With LAK on r2SCAN geometries, we obtain for an O atom (bonded to 3 In and 1 Zn; 3.31 Å from the defect) at an O vacancy holding two H (charge +2; as one H on metal and a hydroxyl; the missing O was bonded to 1 In, 1 Ga and 1 Zn; nearest metals Ga at 1.6 Å, Zn at 2.0 Å, Zn at 3.0 Å, In at 3.0 Å and In at 3.6 Å) in low-density amorphous InGaZnO$_4$ (5.24 g/cm³) (remark: such values missed their lab check; a learned potential made the glass) a ¹⁷O NMR quadrupolar coupling parameter C_Q of 2.46 MHz. With r2SCAN, we obtain for an O atom (bonded to 1 Ga and 3 Zn; 3.02 Å from the defect) at an O vacancy (charge +2; the missing O was bonded to 1 In, 2 Ga and 1 Zn; nearest metals Ga at 2.1 Å, Ga at 2.2 Å, In at 2.7 Å, Ga at 3.0 Å and Zn at 3.1 Å) in amorphous In-Ga-Zn oxide (In:Ga:Zn = 2:1:1) (remark: such values missed their lab check; a learned potential made the glass; includes a lasting rearrangement of the glass) a ¹⁷O NMR quadrupolar coupling parameter C_Q of 3.43 MHz and an electric-field-gradient (EFG) asymmetry η of 0.52.